Computed values

HSE06 gives the (101̄0) intermetallic Mg₆PtGa₂ surface (P6̄2m) (film thickness 13.4 Å) (remark: doubtful) a density of states within about 0.2 eV of the Fermi energy of 0.290 states/eV per atom. r²SCAN+D3(BJ)-ATM predicts that intermetallic Ag₅Al₃ (R3m) has a density of states within about 0.2 eV of the Fermi energy of 0.264 states/eV per atom. HSE06 predicts that the (100) intermetallic VRuNiGa surface (I4̄m2) (film thickness 7.6 Å) has a density of states within about 0.2 eV of the Fermi energy of 0.449 states/eV per atom. r2SCAN gives the (100) intermetallic Pd₃Sn surface (I4/mmm) (film thickness 8.1 Å) a density of states within about 0.2 eV of the Fermi energy of 0.447 states/eV per atom. r2SCAN gives the (100) surface of strontium ruthenium silver phosphide (SrRuAgP) (P4/nmm) (film thickness 4.0 Å) a density of states within about 0.2 eV of the Fermi energy of 0.505 states/eV per atom. HSE06 gives the (010) intermetallic TiCo₆Al₅ surface (Cmmm) (film thickness 12.0 Å) a density of states within about 0.2 eV of the Fermi energy of 0.244 states/eV per atom. HSE06 gives the (112̄0) intermetallic Pt₂SnBi surface (P6̄m2) (film thickness 10.6 Å) (remark: doubtful) a density of states within about 0.2 eV of the Fermi energy of 0.365 states/eV per atom. HSE06 predicts that a (101) film of Ca4PtAu (about 12 Å thick ({111} on the underlying cubic axes), with Y for the outermost Ca) has a density of states within about 0.2 eV of the Fermi energy of 0.774 states/eV per atom. HSE12s predicts that the (101̄0) intermetallic Mo₃Co₃Al₂ surface (R32) (film thickness 10.0 Å) has a density of states within about 0.2 eV of the Fermi energy of 0.497 states/eV per atom. PBEsol predicts that the (100) surface of calcium iron nickel silicide (CaFeNiSi₂) (I4̄m2) (film thickness 9.7 Å) has a density of states within about 0.2 eV of the Fermi energy of 0.686 states/eV per atom, a spin polarization ratio near the Fermi energy of -5.87 % and a highest spin moment of any atom of 1.816 μ_B. LDA gives a slab cut parallel to the (001) plane of lanthanum iridium germanide (LaIrGe) (≈10-Å-thick layer, indices in the ordered crystal's lattice basis) a density of states within about 0.2 eV of the Fermi energy of 0.592 states/eV per atom. PBEsol predicts that intermetallic Zr₂AuAg (I4/mmm) has a density of states within about 0.2 eV of the Fermi energy of 0.992 states/eV per atom, a Fermi velocity averaged over the Fermi surface of 5.203 10⁵ m/s, a Hill-averaged shear modulus G_H of 37.16 GPa, an E_Hill of 101.8 GPa, an elastic modulus C11 of 154.2 GPa and an elastic modulus C12 of 99.89 GPa. HSEsol+SOC predicts that a slab cut parallel to the (100) plane of AuGeTe₄ (approximately 10 Å thick, indexed in the ordered unit cell, with S on the outermost Te sites) (remark: doubtful) has a density of states within about 0.2 eV of the Fermi energy of 0.348 states/eV per atom. LDA gives the (110) surface of zirconium vanadium nitride (Zr₂VN₂) (C2/m) (film thickness 8.2 Å) a density of states within about 0.2 eV of the Fermi energy of 0.630 states/eV per atom. PBEsol gives the (110) intermetallic MoPt₅Cu₄ surface (P4/mmm) (film thickness 7.8 Å) a density of states within about 0.2 eV of the Fermi energy of 0.801 states/eV per atom. PBEsol predicts that the (001) surface of Ti5Co6Ni (Immm) (5.9 Å film) has a density of states within about 0.2 eV of the Fermi energy of 1.036 states/eV per atom. SOGGA gives the (101̄1) intermetallic V₆Fe₇ surface (R3̄m) (film thickness 11.8 Å) (remark: doubtful) a density of states within about 0.2 eV of the Fermi energy of 1.433 states/eV per atom, a spin polarization ratio near the Fermi energy of -11.01 % and a highest spin moment of any atom of 2.761 μ_B. r2SCAN gives the (001) surface of scandium niobium germanide (ScNbGe) (P4/nmm) (film thickness 22.1 Å) a density of states within about 0.2 eV of the Fermi energy of 0.870 states/eV per atom. r2SCAN gives the (112̄0) surface of calcium platinum arsenide (CaPtAs) (P6̄m2) (film thickness 4.2 Å) a density of states within about 0.2 eV of the Fermi energy of 0.623 states/eV per atom. r2SCAN gives the (110) surface of iridium gallium germanide (IrGaGe₂) (Cmcm) (film thickness 7.1 Å) a density of states within about 0.2 eV of the Fermi energy of 0.365 states/eV per atom. HISS gives the (100) intermetallic Ba₆Au₂Al surface (Fmmm) (film thickness 11.4 Å) a density of states within about 0.2 eV of the Fermi energy of 0.798 states/eV per atom. HISS gives the (0001) surface of Ru (R-3m) (10.7 Å film) a density of states within about 0.2 eV of the Fermi energy of 0.812 states/eV per atom. PBEsol gives intermetallic Zr₂Ni₇ (C2/m) a density of states within about 0.2 eV of the Fermi energy of 0.865 states/eV per atom. r²SCAN+SOC predicts that Rh5Pt2 (I4/mmm) has a density of states within about 0.2 eV of the Fermi energy of 1.387 states/eV per atom. optB86b-vdW predicts that a (100) film of Tc2P3 (about 10 Å thick, with As for the outermost P) has a density of states within about 0.2 eV of the Fermi energy of 0.623 states/eV per atom. r²SCAN+rVV10 predicts that the (100) surface of PtPd3Ni4 (I4/mmm) (3.8 Å film) has a density of states within about 0.2 eV of the Fermi energy of 0.882 states/eV per atom, a spin polarization ratio near the Fermi energy of -63.82 % and a highest spin moment of any atom of 1.131 μ_B. HSE06 gives the (100) intermetallic CaGa₃Al surface (I4mm) (film thickness 13.0 Å) a density of states within about 0.2 eV of the Fermi energy of 0.231 states/eV per atom. HSE03 gives the (100) intermetallic Ca₂Ni₂Zn surface (Immm) (film thickness 4.1 Å) a density of states within about 0.2 eV of the Fermi energy of 0.329 states/eV per atom. PBEsol gives the (100) surface of zirconium titanium antimonide (ZrTiSb₂) (P2₁) (film thickness 11.0 Å) a density of states within about 0.2 eV of the Fermi energy of 0.660 states/eV per atom. HSE06 predicts that Zr3Ti2Zn (P4/mmm) has a density of states within about 0.2 eV of the Fermi energy of 0.975 states/eV per atom. r2SCAN gives the (11-20) surface of In3PSb2 (P-3m1) (4.0 Å film) a density of states within about 0.2 eV of the Fermi energy of 0.075 states/eV per atom. r²SCAN+rVV10 gives a 2D form of AgSeO₃ (P2₁/m) (1-layer slab) a density of states within about 0.2 eV of the Fermi energy of 0.554 states/eV per atom.